DFT results

We ran r2SCAN on r2SCAN+rVV10 geometries on a slab model of the orthorhombic Pca21 HfO2 (010) surface (free-standing, 6 cation layers) (polar c axis, coverage of 1 HCl per 26 Å² on each face) (remark: not checked against measurements) and found that its surface energy (mean of both faces, relative to the crystal and free HCl at 0 K) is 0.82 J/m², its energy relative to the bulk monoclinic (P21/c) phase and free HCl at 0 K is 286.3 meV per cation, its energy of the crystal that it was cut from relative to the bulk monoclinic (P21/c) phase is 61.7 meV per cation and its energy change from the bare film (per HCl taken up, negative if favorable) is -2.070 eV.

When a vacuum-separated Hf0.5Zr0.5O2 (001) slab containing 12 cation planes and constructed from the tetragonal structure (space group P42/nmc) (hkl relative to a 3.6 Å × 3.6 Å × 5.2 Å cell, alternating Hf and Zr cation planes, unpassivated) is calculated with LDA on r2SCAN+rVV10 geometries (remark: not checked against measurements), the surface energy (mean of both faces) is 1.70 J/m², the energy relative to the bulk monoclinic (P21/c) phase is 310.9 meV per cation, the energy of the crystal that it was cut from relative to the bulk monoclinic (P21/c) phase is 84.5 meV per cation and the magnitude of the difference between its faces' vacuum levels is 0.00 eV.

When a free-standing (100) film of 12 cation layers cut from polar orthorhombic (Pca21) ZrO2 (polar axis c, bare) is calculated with LDA on r2SCAN+rVV10 geometries (remark: not checked against measurements), the surface energy (mean of both faces) is 1.74 J/m², the energy relative to the bulk monoclinic (P21/c) phase is 273.0 meV per cation, the energy of the crystal that it was cut from relative to the bulk monoclinic (P21/c) phase is 40.1 meV per cation and the magnitude of the difference between its faces' vacuum levels is 0.00 eV.

We ran LDA on r2SCAN+rVV10 geometries on an isolated slab of 8 cation layers cleaved from bulk α-Al2O3 (corundum, R-3c) along the (0001) plane (indices for (a, b, c) = (4.8, 4.8, 13.0) Å, 1 NH3(ads) per 20 Å² on each side) (remark: not checked against measurements) and found that its surface energy (mean of both faces, relative to the crystal and free NH3 at 0 K) is 0.79 J/m², its energy relative to the bulk α (corundum, R-3c) phase and free NH3 at 0 K is 119.7 meV per cation and its energy change from the bare film (per NH3 taken up, negative if favorable) is -1.513 eV.

We ran r2SCAN+rVV10//rev-vdW-DF2 on platinum monosilicide(102) in #62 (outer planes as cut: Pt/Pt/Si/Pt at depths of 0.0/0.6/1.2/1.3 Å, axes: 5.7 × 3.6 × 6.0 Å) (remark: not checked against measurements) and found that its surface energy (at mid-range chemical potentials) is 1.87 J/m².